First-principles data

## H₂HgNCl (space group Pmma, no. 51), Hᵢ⁰, 40-atom cell
HISS results
calculated largest energy gap near the Fermi level: 1.994 eV
calculated energy of the lowest unoccupied state relative to the highest occupied state: 1.337 eV
M_tot per cell: 1 Bohr magnetons
maximum local spin moment: 0.213 Bohr magnetons

## NbRh4Al5 (space group P4/mmm), Hf substituting for Nb, 1 in 4
r2SCAN results
average DOS within approximately ±0.4 eV of the Fermi level: 0.314 states/eV per atom

## Hf₃RhCo₂Al₃ (space group P6̄2m, no. 189), (101̄0) slab, 5.9 Å film
HSE12s results
vacuum work function: 3.6 eV

## ordered Rb₂Se₀.₅Te₀.₅ (space group R3̄m, no. 166)
r2SCAN results
C44: 6.34 GPa
Poisson's ratio νH in the Hill approximation: 0.315
polycrystalline longitudinal sound velocity: 2.608 km s⁻¹
vt (polycrystal): 1.356 km s⁻¹
Debye temperature from elastic constants: 124.5 K

## PtPdTeSe₃ (space group Pc, no. 7)
PBEsol results
lowest optical phonon frequency at Γ (imaginary shown as negative): 24.63 cm-1

## Sr₂P (space group Fd3̄m, no. 227), (0 0 1) slab, 9.3 Å film
HSE06 results
calculated band gap: 0.0 eV

## Hg₂ZnSe₃ (space group P3m1, no. 156), V_Hg⁰ (site 1 of 2), 24-atom cell, from the pure elements
AM05 results
remark: doubtful: it includes the strain energy of another functional's geometry
formation enthalpy: 1.9 eV

## KAuHgS₂ (space group P1̄, no. 2)
PBEsol results
cell parameter a: 5.469 Å
b-axis length: 6.705 Å
length of lattice vector c: 7.309 Å

## WAlO4 (space group C2/m), Ta substituting for Al, 1 in 6
r2SCAN results
cell parameter a: 9.215 Å
b-axis length: 5.718 Å
length of lattice vector c: 4.630 Å
mean distance between the dopant and its 6 nearest neighbours: 1.966 Å
volume change per atom: 2.654 %

## Sb₂AsS₂ (space group C2/m, no. 12)
PBE0 results
calculated largest energy gap near the Fermi level: 1.230 eV
calculated energy of the lowest unoccupied state relative to the highest occupied state: 1.230 eV

## Hf₃Al₂ (space group P4₂/mnm, no. 136), (1 0 0) slab, 15.0 Å film
mBEEF results
vacuum work function: 3.8 eV

## SrRhSn (space group P4/nmm, no. 129), (1 0 0) slab, 13.4 Å film
PBEsol results
specific surface energy: 0.8 J/m²

## Sn5Ge6Si5 (space group P1), Al substituting for Ge (site 5 of 6), 1 in 12
r2SCAN results
cell parameter a: 4.113 Å
b-axis length: 7.234 Å
length of lattice vector c: 14.30 Å
mean distance between the dopant and its 4 nearest neighbours: 2.527 Å
volume change per atom: 0.195 %

## TaW₈Mo₃ (space group C2/m, no. 12)
GAM results
average DOS within approximately ±0.4 eV of the Fermi level: 0.425 states/eV per atom

## TaCo2Ni (space group I-4m2), (100) surface, 9.0 Å film
PBEsol results
vacuum work function: 4.5 eV

## TiTa2Si2 (space group P4/mbm), Sb substituting for Si, 1 in 12
PBEsol results
average DOS within approximately ±0.4 eV of the Fermi level: 0.445 states/eV per atom

## YPt₂B₂C (space group I4/mmm, no. 139)
LDA results
remark: doubtful: it includes the strain energy of another functional's geometry
ΔHf: -0.6 eV atom⁻¹

## Ti2CrCoPt2Al2 (space group P-4m2)
PBEsol results
average DOS within approximately ±0.4 eV of the Fermi level: 0.588 states/eV per atom
spin polarization near EF: 11.82 %
maximum local spin moment: 1.108 Bohr magnetons

## Hf₃Zr₂CN₄ (space group I4mm, no. 107), Si_C, 1 in 5
PBEsol results
substitutional energy: 3.8 eV

## β1-Ni₃Si, (3 1 1) slab, 6.3 Å film
LDA results
calculated band gap: 0.0 eV
experimental value: bulk Ni3Si (Pm-3m): band gap = 0 eV (metallic, no gap)

## LiBiF4 (space group I41/a)
HSE06 results
ΔHf: -2.7 eV atom⁻¹

## Sr₂AlNbO₆ (space group Fm3̄m, no. 225), Na_Nb, 1 in 4
r2SCAN+rVV10 results
substitutional energy: 13.8 eV

## MnGa₂S₂Se₂ (space group P1, no. 1), Se_S⁰ (site 1 of 2), 35-atom cell
HSE06 results
average outward movement of the atoms coordinating the defect site: 0.061 Å
max. displacement of host atoms: 0.098 Å

## Ba4P2O (space group Cmce), (110) surface, 13.0 Å film
HISS+SOC results
VBM depth below vacuum: 2.7 eV

## Li₂CaThTe₄ (space group P2/m, no. 10), Cuᵢ⁰, 32-atom cell
SCAN+rVV10 results
calculated largest energy gap near the Fermi level: 1.299 eV
calculated energy of the lowest unoccupied state relative to the highest occupied state: 0.000 eV

## SrUO4 (space group R-3m)
PBEsol results
remark: doubtful
hole eff. mass (directional harmonic avg.): 1.370 m_0

## Au3InSb2 (space group I4/mmm), (110) surface, 11.2 Å film
vdW-DF results
average DOS within approximately ±0.2 eV of the Fermi level: 0.479 states/eV per atom

## Ca₂CuSb (space group I4/mmm, no. 139)
HSE06 results
remark: doubtful: the gap is so narrow that the bands may be crossed or inverted
calculated band gap: 0.1 eV

## wolframite-type InVO₄, Ni_In, 1 in 4
HSE06 results
remark: doubtful: it includes the strain energy of another functional's geometry
substitutional energy: 2.6 eV

## TiNi₉Sb₂ (space group P4/mmm, no. 123), V_Ni⁰ (site 4 of 4), 48-atom cell, from the pure elements
PBEsol results
formation enthalpy: 1.4 eV

## tolbachite (CuCl₂), 2D form, 2 layers
r2SCAN+D3(BJ) results
maximum local spin moment: 0.551 Bohr magnetons

## Zr₃CoBi (space group P2₁/m, no. 11), (1 0 0) slab, 13.5 Å film
HSEsol results
vacuum work function: 3.8 eV